Calculated properties

r2SCAN meta-GGA gives the nickel copper silicide Ni4CuSi [C2/m, monoclinic] a CIELAB lightness L* of 80, a colour parameter a* of 3, a yellowness (b*) of 6 and a C* (CIELAB color) of 6. r2SCAN meta-GGA gives LaRhGeN [P4/nmm, tetragonal] a shortest Ge–N distance of 1.90 Å, a shortest La–N distance of 2.36 Å and a shortest Rh–Ge distance of 2.41 Å. r2SCAN meta-GGA predicts that the zirconium aluminum telluride Zr6AlTe2 [P-62m, hexagonal] has a principal component of the electric field gradient at the aluminum site of -2.42 ×10²¹ V/m², an electric field gradient asymmetry η at the aluminum nucleus of 0.00, an abs(C_Q) for Al of 8.59 MHz, a highest NQR transition frequency for Al of 2.58 MHz, a principal component of the electric field gradient at the tellurium site of 0.40 ×10²¹ V/m² and an electric field gradient asymmetry η at the tellurium nucleus of 0.00. r2SCAN meta-GGA gives the yttrium cobalt silicide Y3CoSi2 [Pnma, orthorhombic] a bulk modulus B of 78 GPa. r2SCAN meta-GGA predicts that the Pd-Cu-Au compound Pd5Cu2Au5 [C2/m, monoclinic] has a bare conduction-electron plasma energy E_p of 5.74 eV, a smallest principal value of unscreened ħω_p of 5.25 eV, a LSPR quality factor −ε′/ε″ (λ = 633 nm) of 0.47, a solar-weighted absorptance of an optically thick sample of 34 %, a visible light transmittance of a 10 nm film of 29 % and a hyperbolic spectral bandwidth Δ(ħω) of 0.00 eV. r2SCAN meta-GGA predicts that the scandium tantalum niobium germanide Sc2TaNbGe2 [P-4m2, tetragonal] has a Ge 4s electron count per atom (filled states) of 1.4, a centre of gravity of the occupied Ge 4s states with respect to the Fermi energy of -9.08 eV, a Ge 4p electron count per atom (filled states) of 3.3 and a centre of gravity of the occupied Ge 4p states with respect to the Fermi energy of -2.87 eV. r2SCAN meta-GGA gives the zinc manganese tin sulfide ZnMnSnS4 [Imma, orthorhombic] a bulk-to-shear modulus ratio of 2.23, a longitudinal speed of sound of 5.29 km s⁻¹, a v_t of 2.81 km s⁻¹, an average sound velocity of 3.14 km s⁻¹, a Debye temperature T_D of 341 K and a minimum lattice thermal conductivity of 0.81 W m-1 K-1. r2SCAN meta-GGA gives the 193Ir Mössbauer spectrum of Mn-Rh-Ir compound MnRh4Ir [Cmmm, orthorhombic] a δ(Ir) relative to metallic Ir of 0.79 mm/s. r2SCAN meta-GGA predicts that the Ca-Mg compound Ca3Mg4 [I4/mmm, tetragonal] (remark: metallic, and in good metals electrons carry most of the heat) has a bulk-to-shear modulus ratio of 1.50, a longitudinal speed of sound of 5.50 km s⁻¹, a v_t of 3.27 km s⁻¹, an average sound velocity of 3.62 km s⁻¹, a Debye temperature T_D of 346 K and a minimum lattice thermal conductivity of 0.69 W m-1 K-1. r2SCAN meta-GGA predicts that the magnesium copper germanide MgCu2Ge [Cmcm, orthorhombic] has a bare conduction-electron plasma energy E_p of 5.73 eV, a smallest principal value of unscreened ħω_p of 5.32 eV, a lowest-energy plasmon of 15.52 eV, a LSPR quality factor −ε′/ε″ (λ = 633 nm) of 0.38, a solar-weighted absorptance of an optically thick sample of 35 % and a visible light transmittance of a 10 nm film of 26 %. r2SCAN+rVV10 predicts that the rubidium americium telluride RbAmTe4 [P4/nbm, tetragonal] has an E_form of -0.99 eV/atom. r2SCAN+rVV10 gives the Ba-Al compound Ba2Al [I4/mmm, tetragonal] a resistivity × MFP, worst axis of 80.2 ×10⁻¹⁶ Ω m².